Computed values

Calculations on W diffusion along the Σ5 (001) twist grain boundary in bcc Mo with DFT-r2SCAN (remark: this method missed its lab check) yield a W_Mo–V_Mo pair migration barrier along [310] of 1.12 eV, a W_Mo–V_Mo pair migration barrier along [1̄30] of 1.12 eV, an E_m of the W interstitial/interstitialcy along [310] of 1.43 eV and an E_m of the W interstitial/interstitialcy along [1̄30] of 1.43 eV.